Computed values

When the neutral Cu self-interstitial (Cu<sub>i</sub>) in K<sub>2</sub>AgCuF<sub>6</sub> in I4/mmm, #139 (30-atom cell, from the pure elements) is calculated with optB88-vdW (remark: doubtful: it includes the strain energy of another functional's geometry), the defect formation enthalpy ΔH<sub>f</sub> is 1.18 eV.